First-principles data

In the lab, SrB6 (Pm-3m) shows a = 4.2 Å (CaB6 type (D21)). At the HSE06+D3 level, strontium boride (SrB6) [#221] shows a lattice parameter a of 4.147 angstrom.
In experiments on PdIn (Pm-3m), a = 3.22 Å (CsCl type). At the r²SCAN0 level, PdIn [#221] shows a lattice parameter a of 3.249 angstrom.